## triclinic InGaB2As4 (#1), neutral Ga antisite on the In site, 32-atom cell, from the pure elements
PBEsol results
defect formation energy: -0.62 eV